{"compound": "HgPbS₂ (mercury lead sulfide)", "space_group": "P4/mmm, #123", "method": "PBEsol", "N(E) within ~0.4 eV of E_F [states/eV per atom]": 0.228}
{"compound": "Heusler Ni₂MnSn", "method": "PBE", "N(E) within ~0.4 eV of E_F [states/eV per atom]": 0.649, "spin polarisation near the Fermi level [%]": -26.35, "largest single-site spin moment (m_max) [Bohr magnetons]": 3.463}
{"compound": "Si₅C₄Ge", "space_group": "Cm, #8", "method": "PBE", "N(E) within ~0.4 eV of E_F [states/eV per atom]": 0.089}
{"compound": "rutile-type iridium oxide", "system": "point defect P_O, site fraction 1/16", "method": "PBE", "N(E) within ~0.4 eV of E_F [states/eV per atom]": 0.456}